First-principles data

AM05 run on Co4NiPd3 [R-3m] finished: magnetization M = 1.10 μ_B/atom
PBEsol+SOC run on VNb2WSe8 [Pmm2] (remark: doubtful) finished: magnetization M = 0.14 μ_B/atom
DFT (LDA) run on Hf2FeIr3 [Cmmm], +0.75% strain applied along the [001] axis finished: magnetization M = 0.28 μ_B/atom
DFT-PBEsol run on NpN [P6_3/mmc] finished: magnetization M = 1.52 μ_B/atom [observed: NpN (NaCl type, Fm-3m): saturation moment per atom 0.7 μB (extrapolated to 0 K)]
DFT-HSE06 run on Sr2TiRuO6 [I4/mmm] finished: magnetization M = 0.20 μ_B/atom
revTPSS run on rutile VO2, -1.5% strain applied along the [110] axis finished: magnetization M = 0.33 μ_B/atom
DFT-r2SCAN run on CrV2Te4 [Cm] finished: magnetization M = 0.30 μ_B/atom
DFT-r2SCAN run on CoRuNi16 [C2/m], with the lattice vectors of CoRuCu16 finished: magnetization M = 0.87 μ_B/atom